Calculated properties

[r²SCAN+rVV10] amorphous SiO2 with a surface OH density of 4.1 nm⁻², band of the bend of OH bonded to Si (the lower in wavenumber of 2 such; 2 modes per cell) at the reacting site after the step O-H* + SiMe3(OEt) → O-SiMe2(OEt)* + CH4, 1.5 nm² surface cell (remark: one small patch, and a learned potential made the glass; the product may have lower forms): share of the named motion in the band = 50 %